Simulation summary

[r2SCAN] ordered Ga₀.₈₇₅Al₀.₁₂₅As in F4̄3m, I_{As} defect, ordered alloy, 16e, local environment 1Al+3Ga, average bond 2.45 Å: nearest-neighbor I-Al distance (charge state 0) = 2.72 Å, magnitude of the I displacement from its lattice site for defect charge 0 = 0.19 Å